DFT results

Formula, Symmetry, System, Theory, Remark, Average outward movement of the atoms coordinating the defect site [Å], Largest displacement of a host atom [Å]
Y4N2STe2, C2/m, "neutral Te vacancy, 27-atom cell", r²SCAN, -, 0.027, 0.288
W3ReS4Se4, Pmm2, "neutral S-on-Se antisite (site 2 of 2), 24-atom cell", r2SCAN+rVV10, -, -0.021, 0.023
Ti2ScLiO6, R3, "neutral Li vacancy, 40-atom cell", r²SCAN, -, 0.094, 0.122
WRuO5, Pmma, "neutral O vacancy (next to 2 Ru and 1 W), 28-atom cell", r²SCAN, -, -0.140, 0.386
Pb5CdSe3Te3, Pmm2, "neutral Te vacancy (site 3 of 3), 24-atom cell", r²SCAN, -, -0.104, 0.446
Hf2CN, R3m, "neutral C vacancy, 28-atom cell", r²SCAN, -, 0.011, 0.130
Zr2Ga, P63/mmc, "neutral Zr vacancy (14-fold site), 36-atom cell", r²SCAN, -, -0.018, 0.274
CuAuSi2, P2/m, "neutral antisite Au on the Si sublattice, 32-atom cell", GGA-PBEsol, -, 0.114, 0.337
ordered Sn0.25Ge0.75, R3m, "neutral Ge vacancy (site 3 of 6), 32-atom cell", r²SCAN, -, -0.073, 0.440
ordered Hf0.5Ti0.5O2, P21, "neutral O vacancy (site 4 of 4), 24-atom cell", r²SCAN, -, 0.019, 0.123
Ca3Y3AgS8, R-3m, "neutral Y vacancy, 30-atom cell", HSE06, -, 0.079, 0.391
La8Ir3RhAu3, R-3m, "neutral Ir vacancy, 30-atom cell", r²SCAN, -, 0.109, 0.114
Sc2Ge2Se5, Cm, "neutral Sc vacancy (site 1 of 2), 36-atom cell", r²SCAN, -, 0.100, 0.362
Al2InNiRh2Hf3, Cm, "neutral Rh vacancy, 27-atom cell", r²SCAN, -, -0.023, 0.100
NiPd3, P4/mmm, "neutral antisite Pd on the Ni sublattice, 32-atom cell", r²SCAN, -, 0.040, 0.064
Co2Ga3, P-3m1, "neutral Ga-on-Co antisite, 30-atom cell", r²SCAN, -, 0.072, 0.209
PtAgBi6, R-3, "neutral Bi-on-Ag antisite, 32-atom cell", r²SCAN, -, 0.229, 0.272
VNbCSn, P-6m2, "neutral Nb vacancy, 32-atom cell", r²SCAN, -, -0.020, 0.119
YMg4Ca5, P4/mmm, "neutral Ca vacancy (site 3 of 3), 40-atom cell", r²SCAN, -, -0.212, 0.572
MgRh2NiN, P4/mmm, "neutral N vacancy, 30-atom cell", r²SCAN, -, -0.048, 0.093
ordered Ba0.5Ca0.5Mg0.5Zn0.5, F-43m, "neutral Zn vacancy, 32-atom cell", r²SCAN, -, 0.059, 0.110
NiMnCa3O6, R-3c, "neutral antisite Mn on the Ni sublattice, 44-atom cell", r²SCAN, not the ground state, 0.045, 0.092
Sb6S2Se4Te3, P1, "neutral S vacancy (site 1 of 2), 30-atom cell", r2SCAN+D3(BJ), -, -0.112, 0.451
SrGaBi, Pnma, "neutral Bi vacancy, 24-atom cell", r²SCAN, -, -0.135, 0.353